First-principles data

According to LAK on r2SCAN geometries, an O atom (bonded to 2 In and 1 Ga; 2.80 Å from the defect) at an O vacancy holding one H (charge +1; as H on metal; the missing O was bonded to 2 In and 1 Ga; nearest metals Ga at 2.0 Å, In at 2.3 Å, In at 2.7 Å, Zn at 3.7 Å and Ga at 3.8 Å) in amorphous In-Ga-Zn oxide (In:Ga:Zn = 10:1:1) (remark: such values missed their lab check; a learned potential made the glass) has a ¹⁷O quadrupolar coupling constant C_Q of -4.48 MHz.